Calculations on LiBC4N4 [#215] with DFT (r2SCAN) yield a total (electronic + ionic) dielectric constant of 2.7.